When SrIrRhO<sub>6</sub> (P312) is calculated with r2SCAN meta-GGA, the atomic volume is 13.8 Å³/atom.